Calculated properties

cubic AlRh in Pm-3m, point defect Si_{Al} / RPBE + defect scattering theory (remark: not checked against measurements) / residual resistivity in the dilute limit 1.53 μΩ cm per at.%